Simulation summary

[GGA-PBEsol] orthorhombic RbLa2CuTeSe3 (space group Cmcm), element: Rb: minimum phonon frequency over Γ-point optical modes and cell-doubling zone-boundary modes (PBEsol) = 19 cm^-1